α-cristobalite SiO₂(101) with a single-silanol density of 4.9 × 10^14 cm⁻², etch step (*O)3SiF + HF(g) + HF(g) → (*O)2SiF2 + *OH + HF(g) (HF breaking the Si-O back bond, with a second HF as the proton's relay), periodic surface cell, 1.63 nm² in area by ωB97M-V//r2SCAN+rVV10 (remark: not checked against measurements; a better way to the gas may need less) -> desorption energy of the product molecule 0.37 eV